- Al2STe2 [Imm2]: LDA hole effective mass (harmonic mean over directions) 0.554 m_e
- As<sub>3</sub>Au<sub>4</sub>Ba<sub>2</sub>Ca<sub>2</sub>P [Cm, #8]: r2SCAN atomic volume 24.4 Å3/atom
- B<sub>2</sub>FeMn<sub>3</sub> [Fmm2, #42], +2% biaxial strain in the (001) plane: HSE06 DOS near E<sub>F</sub> (about ±0.2 eV) 0.467 states/eV per atom, strain energy 13.23 meV per atom, direction-averaged in-plane stress σ<sub>ip</sub> (positive for tension) 12.51 GPa
- CdZnGeSe4 [I-4]: PET-MAD-S 1.6+D3(BJ) (machine-learned potential) min. optical phonon freq. at Γ (imag. as negative) 64.25 cm^-1